Computed values

| crystal | theory | mean electronic relative permittivity | long-wavelength refractive index (mean over directions) | birefringence (extraordinary less ordinary index) | observed |
|---|---|---|---|---|---|
| cubic potassium fluorosilicate | PBE | 1.853 | 1.361 | 0.000 | refractive index = 1.339 (hieratite, cubic, at 589 nm) |